Calculated properties

Within EAM (force field), CuNiCo [#156] (-2% uniaxial strain along [1-100]) is found to have a volume of 11 Å³/atom.
ordered Ga0.5Al0.5N [#156] (+2.4% biaxial strain in the (0001) plane, other dimensions held) was studied in LDA, where its mean electron mass equals 0.24 m_e.
ordered Hf0.25Ti0.75Si2 [#38] was studied in PET-MAD-S 1.6 (machine-learned potential), where its volume equals 15 Å³/atom.
Within SevenNet-0 (machine-learned potential), Al2GaSc2P5 [#44] is found to have an energy of formation of -0.7 eV/atom.
TaInK4Cl12 [#166] (+1.5% biaxial strain in the (0001) plane) was studied in PBEsol, where its lattice constant a equals 7.149 Å, its lattice constant c equals 34.84 Å, its density equals 2.835 g/cm³, its mean distance to the nearest neighbour equals 2.592 Å, its shortest distance from Ta to its first shell of neighbours equals 2.356 Å and its longest distance from Ta to its first shell of neighbours equals 2.356 Å.
Al3CuAg [#156] was studied in PBEsol, where its volume equals 16 Å³/atom.
ZrSi5C3Ge3 [Pm] (at 4 GPa) was studied in PBEsol, where its density of states within about 0.4 eV of the Fermi level equals 0.298 states/eV per atom.
AlZnNi6C2 [#123] was studied in PBE, where its volume equals 11 Å³/atom.
Within optB88-vdW, TiZrBa2O6 [#123] (+1.5% uniaxial strain along [110]) (remark: doubtful) is found to have a mean electron mass of 0.70 m_e.
CoMnSc [#74] (+2.25% shear strain between [010] and [001]) was studied in PBEsol (remark: not the ground state), where its mean distance to the nearest neighbour equals 2.475 Å, its shortest distance from Mn to its first shell of neighbours equals 2.276 Å and its longest distance from Mn to its first shell of neighbours equals 2.446 Å.
In experiments on LaAlO3 (perovskite, R-3c), the formation enthalpy is -1801.6 kJ/mol (298 K). Within PBE, cubic LaAlO3 [Pm-3m] is found to have an energy of formation of -3.3 eV/atom.
Au3PS3 [#161] was studied in PET-OMat-S (machine-learned potential), where its lowest optical phonon at the zone centre (negative if imaginary) equals 25.72 cm⁻¹.